Simulation summary

Ta2W3 (space group I4/mmm); mBEEF; density of states within about 0.2 eV of the Fermi energy 0.467 states/eV per atom
CrTa4NbGe6 (space group P2/m); r²SCAN+rVV10; E_f 0.04 eV/atom
CoNiAs (space group F-43m); TPSS (remark: doubtful: it includes the strain energy of another functional's geometry); E_f -0.10 eV/atom
Cd2Sn2S3Te (space group Cm), lattice parameters set to Pb2Sn2S3Te values; PBEsol; lowest photon energy hν with α ≥ 10 μm⁻¹ 1.262 eV; reflectance at 589 nm 43.87 %; n at 589 nm 3.712; k at 589 nm 2.062; n at 193 nm 1.305; k at 193 nm 1.695
Pb2HgTe2Cl2 (space group C2/m); PBEsol (remark: doubtful); effective mass of electrons 0.26 mₑ
Al2ZrO5 (space group Cmcm); HISS; calculated band-gap energy 7.40 eV
TaPd (space group P4/mmm); HSE06; elastic stiffness c13 150.5 GPa; elastic stiffness c33 366.0 GPa; elastic stiffness c44 120.7 GPa; Poisson's ratio from the Hill-averaged bulk and shear moduli 0.344; longitudinal sound velocity v_l (polycrystalline) 4.676 km s⁻¹; transverse sound velocity v_t of the polycrystalline aggregate 2.283 km s⁻¹
MnFeCo2Ge2 (space group Pmc2_1); LDA; net magnetization 0.96 μB per atom
ZnHg2SSe2 (space group P3m1), at 1.5 GPa; HSE12s; calculated band-gap energy 0.00 eV
ZnY2GeN4 (space group I-42m); WC; calculated minimum vertical band gap 1.712 eV
MgCdZnPbS4 (space group I-4); PET-OMAD-S (machine-learned potential); bulk modulus B 55 GPa
C6H3I3 (space group P2_12_12_1), at 6 GPa; mTASK; effective mass of electrons 0.96 mₑ
YScAu2Si2 (space group P3m1); PBEsol; E_f -0.87 eV/atom
UIn (space group P4/mmm); PET-OMat-S (machine-learned potential); bulk modulus B 62 GPa
Ga6PAs5 (space group C2); HSE06; E_f -0.47 eV/atom
W2Fe6SiGe3 (space group I4mm), +1.2% isotropic strain within the (001) plane; MVS; calculated band-gap energy 0.00 eV